Computed values

tetragonal BaAu₃Ge (I4mm); SevenNet-l3i5 (machine-learned potential); volume: 24.4 Å³/atom
orthorhombic Li₂Ag₂TiS₄ (C222); DFT-r2SCAN (remark: without LO-TO splitting); highest zone-center phonon frequency: 427 cm-1
rhombohedral ScInS₂ (R3m), ε_biax = -3.6% in the (0001) plane; SG4; energy relative to the unstrained cell: 20.84 meV/atom; mean in-plane stress, positive in tension: -4.534 GPa
monoclinic Na₃ZnF₆ (C2/m); DFT-r2SCAN; formation energy: -2.55 eV/atom
tetragonal BeZn₃S₄ (P4̄m2); WC; volume: 17.9 Å³/atom
rhombohedral sodium bismuth sulfide (R3̄m), keeping the NaDyS₂ lattice; MACE-MPA-0 (machine-learned potential); lowest optical phonon at the zone centre (negative if imaginary): 102.1 cm⁻¹
Rb4HClBr2 (P2/m); N12-SX (remark: doubtful); hole mass (harmonic mean over directions): 4.694 m_e
trigonal GaAl₂N₃ (P3m1); DFT-PBEsol (remark: without LO-TO splitting); highest zone-center phonon frequency: 774 cm-1
monoclinic Ca₆Se₃O₂ (C2/m); DFT-PBEsol; formation energy: -2.03 eV/atom
orthorhombic Cu₂ZnPbS₂Se₂ (Fmm2); AM05; density of states within about 0.2 eV of the Fermi level: 0.317 states/eV per atom
tetragonal AgCuCdGeS₄ (I4̄); DFT-r2SCAN (remark: without LO-TO splitting); highest zone-center phonon frequency: 367 cm-1
trigonal Be₃Zn₅S₈ (P3m1); DFT-PBEsol; static dielectric constant: 8.4